Computed values

[r2SCAN meta-GGA] Ba2Si5N8 (Pmn21, orthorhombic): elastic constant (C11) = 363 GPa, elastic constant (C12) = 76.4 GPa, elastic constant (C13) = 80.6 GPa, elastic constant (C22) = 322 GPa, elastic constant (C23) = 124 GPa, elastic constant (C33) = 317 GPa
[HSE06 hybrid DFT] AuAs3Te4 (I4/mmm, tetragonal): calculated band gap = 0.00 eV
[r2SCAN meta-GGA] Ba2SnS3F2 (Pnma): electron mass (along a) = 0.79 m_e, electron mass (along c) = 1.1 m_e, electron mass (along b) = 5.4 m_e
[r²SCAN+rVV10] Ba3Mg2Sb4 (C2/m, monoclinic): volume = 35.1 Å³ per atom